First-principles data

CCHCHCCHC(ads) on Rh(111) | RPBE//rev-vdW-DF2 (remark: the same calculation in rev-vdW-DF2 missed its lab check) | formation energy (against CH4(g) and H2(g)): 8.33 eV
chlorine incorporated in place of oxygen in an amorphous In-Zn-O network (In-to-Zn ratio of 2 to 1), O site, host d(O–In) = 2.05, 2.10, 2.20, 2.34 Å, E_F = E_CBM, μ = ½E(Cl2) and ½E(O2) | DFT (r2SCAN) (remark: a learned potential made the glass; not checked against measurements; one site in one model; in a larger cell the conduction band may take its electrons; includes a lasting rearrangement of the glass) | formation energy (charge -1): 4.10 eV
Cu(CH3N(CH3)CH2CH(CH2)O) adsorbed on Al-terminated θ-CuAl2(001) | r2SCAN+rVV10//rev-vdW-DF2 (remark: the same calculation in rev-vdW-DF2 missed its lab check) | formation energy (against Cu(s), CH4(g), H2O(g), NH3(g) and H2(g)): 3.32 eV
incoming O atom adsorbed on Mo(110) with 1.7 (CH3)3CN per nm² already on the surface, 1.75 nm² surface supercell | optB88-vdW//rev-vdW-DF2 (remark: the same calculation in rev-vdW-DF2 missed its lab check on clean surfaces) | formation energy (against H2O(g) and H2(g)): -1.98 eV
interstitial H near the interface of nitrided SiO2 on 4H-SiC(11-20), 3.8 Å into the amorphous SiO2 from interface 2, bonded to 1 N at charge +1, bonded to 1 Si at charge -1, Fermi level at the VBM of 4H-SiC, against H2 molecules | HISS (remark: one site in one model; its depth differs with its charge; not checked against measurements) | formation energy (charge +1): -1.94 eV
CH2C(C)C(CHC)CHCHCC(ads) on Ru(10-11) | rev-vdW-DF2 (remark: this method missed its lab check) | formation energy (against CH4(g) and H2(g)): 9.01 eV
Al(N(CH3)2)Cl adsorbate on the Al3Sc(111) slab with a terminating layer of Al and Sc | rev-vdW-DF2 (remark: this method missed its lab check) | formation energy (against Al(s), CH4(g), NH3(g), HCl(g) and H2(g)): -0.88 eV
nitrogen-on-oxygen substitutional defect in InGaZnO4 (amorphous), at an O site originally bonded to Ga at 1.93 Å, Zn at 1.95 Å, Ga at 1.97 Å, Fermi level at the conduction band minimum, against ½N2 and ½O2 | hybrid DFT (HSE06) (remark: a learned potential made the glass; not checked against measurements, and a related check on crystals missed; a single hole may be bound too weakly; one site in one model) | formation energy (charge 0): 4.41 eV
incoming C atom adsorbed on Ir(111) with 3.9 CO per nm² already on the surface, 1.03 nm² surface supercell | rev-vdW-DF2 (remark: this method missed its lab check on clean surfaces) | formation energy (against CH4(g) and H2(g)): 1.55 eV | change in adsorption energy from the clean surface (positive if weaker): 0.17 eV
CH3CHCH(ads) on Cu(111) | optB88-vdW//rev-vdW-DF2 (remark: the same calculation in rev-vdW-DF2 missed its lab check) | formation energy (against CH4(g) and H2(g)): 3.16 eV
CH2CHC/TiSi(210) (Si termination, lattice parameters b < c < a) | RPBE//rev-vdW-DF2 (remark: the same calculation in rev-vdW-DF2 missed its lab check) | formation energy (against CH4(g) and H2(g)): 4.03 eV
chlorine-on-oxygen substitutional defect in amorphous indium-gallium-zinc oxide (In:Ga:Zn molar ratio of 1:2:1), on the site of the oxygen atom that had bonds of 1.85, 1.94 and 2.27 Å to Ga, Zn and In, E_F at the bottom of the conduction band, with respect to ½Cl2 and ½O2 | DFT (r2SCAN) (remark: a learned potential made the glass; not checked against measurements; one site in one model) | formation energy (charge +1): 0.92 eV